DFT results

With PBEsol, we obtain for CGe7 (Pmm2, orthorhombic) an average volume per atom of 20 Å^3/atom.

With mBEEF, we obtain for CdPb4S2Se3 (Imm2, orthorhombic) (in the CdHg4S2Se3 lattice) a calculated minimum vertical band gap of 0.349 eV.

Calculations on Ag2ZnTiTe4 (I-4) with PBEsol yield an average volume per atom of 30 Å^3/atom.

With SevenNet-0 (machine-learned potential), we obtain for IrCu2 (C2/m) an average volume per atom of 13 Å^3/atom.

Calculations on Sr4SeS3 (Cmmm, orthorhombic) with TASK (remark: doubtful) yield an electron effective mass of 0.42 m_e.

With r2SCAN, we obtain for ZrNiCu4 (F-43m, cubic) (remark: doubtful: two programs disagree under PBEsol) a Drude plasma energy ħω_p averaged over directions of 2.547 eV.

With r2SCAN, we obtain for BaMgLi2V2O8 (P-3, trigonal) an average volume per atom of 12 Å^3/atom.

Calculations on NbRh2Zn (P4/mmm) (on the lattice of MoRh2Zn) with r2SCAN yield a bulk resistivity × MFP, basal plane of 6.125 10⁻¹⁶ Ω m² and a ρλ product along [001] of 6.619 10⁻¹⁶ Ω m².